First-principles data

Compound; Symmetry; Functional; Result
Ba(SCN)Cl·H2O; Pnma; r2SCAN+rVV10; "G-modulus 13.7 GPa; elastic modulus 35.6 GPa; Poisson ratio 0.30; mass density 3.00 g cm⁻³; inverse volume compressibility 28.2 GPa; universal anisotropy 0.51"
TaNb2Ga; P4/mmm; DFT (r2SCAN); "ω_p 3.61 eV; root mean square (RMS) electron velocity on the Fermi surface 4.60 ×10⁵ m/s; electrical resistivity times electron MFP 18.4 ×10⁻¹⁶ Ω m²; lowest plasma frequency ω_p 3.48 eV; maximum plasma energy ħω_p 3.87 eV; electrical resistivity times electron mean free path (ρ·λ) for transport along the best axis 16.3 ×10⁻¹⁶ Ω m²"
HfV5Ga6; Cmmm; DFT (r2SCAN); net spin moment 0.00 μ_B/atom
CsReF6; R-3; DFT (r2SCAN); "onset of opposite-spin states below the top of the valence band 3.49 eV; spin splitting between the conduction band edges 0.81 eV"